Computed values

A defect pair of a gallium vacancy defect and a hafnium dopant on an indium site (VGa–HfIn) in ZnGaInO₄ [P2/m, no. 10] (Ga and Zn ordered in rows, charge -2, on the In site with 6 O at 2.15 to 2.21 Å) was studied in r²SCAN, where its Bader charge of O (one atom 3.1 Å from the defect's centre) equals -1.32 e, its Bader charge of O (mean over 2 atoms 3.2 Å from the defect's centre) equals -1.26 e, its Bader charge of O (one atom 3.3 Å from the defect's centre) equals -1.33 e, its Bader charge of O (one atom 3.9 Å from the defect's centre) equals -1.33 e, its Bader charge of Zn (one atom 3.9 Å from the defect's centre) equals 1.31 e and its Bader charge of O (one atom 4.0 Å from the defect's centre) equals -1.29 e.